## monoclinic RbCr2HfO8 in C2/m
r²SCAN+U results
O 2p electron count per atom (filled states): 4.7
O 2p-band center vs. EF (occupied states): -4.51 eV